{"compound": "Mg2HfO4", "space_group": "C2/m", "method": "r²SCANh", "theoretical energy band gap [eV]": 5.33}